First-principles data

Compound  Space group  Case  Method  Ionization potential (IP) [eV]
Si2GeSn  Fmm2  (100) surface, 12.1 Å film, hydrogen-capped  GGA-PBEsol  4.5
silicon diselenide  P-4m2, No. 115  2D sheet, 1-layer slab  rSCAN  5.1
potassium azide  R-3m, No. 166  (11-20) surface plane, 10.3 Å thin film  HSE  5.5
Zn2BeTe3  -  film with its surfaces parallel to the (100) planes, film thickness ~8 Å, {110}-oriented with respect to the parent cubic axes, Se in place of the outermost Te  r²SCAN  5.7
cubic magnesium peroxide  -  (110) surface plane, 3.4 Å thin film  r2SCAN+D3(BJ)-ATM  6.2
Ga4HgP4Se  R3m, No. 160  (11-20) surface plane, 7.8 Å thin film  HISS+SOC  6.2
LaAt3  Cmcm, No. 63  2D sheet, 1-layer slab  LDA  5.6
ordered Sr0.2Ca0.8S  C2/m, No. 12  (100) surface plane, 11.6 Å thin film  GGA-PBEsol  4.5